BaPd (Cmcm), axes a < c < b by DFT-PBEsol → lattice constant a 4.358 Å, cell parameter along the b axis 11.586 Å, unit cell dimension c 4.579 Å
wurtzite-structure AlN containing 8.33 at.% magnesium and 8.33 at.% silicon relative to total cations, (0001) film at -2% biaxial strain, one quasi-random Al40Mg4Si4N48 cell by r²SCAN+rVV10 (remark: not checked against measurements) → a 3.047 Å, c-axis length 5.039 Å
CsCl-type HgLi (Pm-3m) by DFT-PBEsol → lattice constant a 3.258 Å [experiment: a = 3.294 Å (CsCl type (B2))]
wurtzite ZnO with Be on 8.33% of the cation sites, (0001) film at -1% biaxial strain, one quasi-random Zn44Be4O48 cell by DFT (LDA) (remark: not checked against measurements) → a 3.110 Å, c-axis length 5.131 Å
wurtzite-structure AlN containing 16.7 at.% magnesium and 16.7 at.% silicon relative to total cations, (0001) film at -1% biaxial strain, one quasi-random Al32Mg8Si8N48 cell by DFT-r2SCAN (remark: not checked against measurements) → a 3.089 Å, c-axis length 5.019 Å
Pca2₁ Hf0.5Zr0.5O2 with 3.12% Sr on cation sites, compensated by vacancies on 1.56% of O sites, (111) film at +1% biaxial strain, one quasi-random Zr16Hf15SrO63 cell by DFT-PBEsol (remark: not checked against measurements) → a 5.273 Å, cell parameter b 5.063 Å, c-axis length 5.095 Å
perovskite SrTiO3 with 2 Sr replaced by La and 2 Ti by Al in a supercell of 8 formula units, one quasi-random cell, stress-free, space group Cm, pseudocubic axes a ≤ b ≤ c by DFT-PBEsol (remark: not checked against measurements) → lattice constant a 3.854 Å, unit-cell edge length b 3.865 Å, cell length c 3.865 Å, V/Z 57.59 Å3, mean angle subtended at a shared anion by adjacent octahedral cations 169.0 °, maximum deviation from 90° of the angles between lattice vectors 0.1 °
wurtzite-structure GaN containing 16.7 at.% calcium and 16.7 at.% hafnium relative to total cations, (0001) film at -2% biaxial strain, one quasi-random Ga32Ca8Hf8N48 cell by DFT-PBEsol (remark: not checked against measurements) → a 3.282 Å, c-axis length 5.395 Å
wurtzite Al0.67Sc0.33N with Y on 8.33% of the cation sites, (0001) film at -2% biaxial strain, one quasi-random Al28Sc16Y4N48 cell by DFT-r2SCAN (remark: not checked against measurements) → a 3.262 Å, c-axis length 5.165 Å
layered hexagonal (held flat) GaN with La on 8.33% of the cation sites, clamped to the wurtzite phase's (0001) plane at 0% biaxial strain, one quasi-random Ga44La4N48 cell by r²SCAN+rVV10 (remark: not checked against measurements) → a 3.248 Å, c-axis length 5.338 Å
rutile TiO2 with 1 Al for Ti and 1 Ta for Ti in 8 formula units, lowest arrangement found, stress-free, space group Cm, the ideal rutile cell's axes a ≤ b by r²SCAN+rVV10 (remark: not checked against measurements) → lattice constant a 4.580 Å, unit-cell edge length b 4.580 Å, cell length c 2.957 Å, V/Z 31.02 Å3, maximum deviation from 90° of the angles between lattice vectors 0.3 °
planar-constrained hexagonal h-AlN with 16.7% of the cations replaced by In, clamped to the wurtzite phase's (0001) plane at 0% biaxial strain, one quasi-random Al40In8N48 cell by DFT (LDA) (remark: not checked against measurements) → a 3.153 Å, c-axis length 4.605 Å
polar orthorhombic (Pca21) HfO2, (101) film at -3% biaxial strain by DFT (LDA) (remark: not checked against measurements) → a 5.185 Å, cell parameter b 4.828 Å, c-axis length 4.986 Å
B3-type AlN with cation-site occupancies of 16.7% Ca and 16.7% Zr, stress-free, one quasi-random Al32Ca8Zr8N48 cell by DFT-r2SCAN (remark: not checked against measurements) → a 4.612 Å
Pca2₁ Hf0.5Zr0.5O2 with 3.12% Be on cation sites, compensated by vacancies on 1.56% of O sites, (001) film at 0% biaxial strain, one quasi-random Zr16Hf15BeO63 cell by r²SCAN+rVV10 (remark: not checked against measurements) → a 5.244 Å, cell parameter b 5.038 Å, c-axis length 5.081 Å
Al-doped rutile TiO2 with 1 Al replacing Ti and 1 interstitial H per 8 formula units, lowest arrangement found, (001) film at +2% biaxial strain, space group P1, the ideal rutile cell's axes a ≤ b by DFT-PBEsol (remark: not checked against measurements) → lattice constant a 4.617 Å, unit-cell edge length b 4.741 Å, cell length c 2.903 Å, V/Z 31.77 Å3, maximum deviation from 90° of the angles between lattice vectors 0.8 °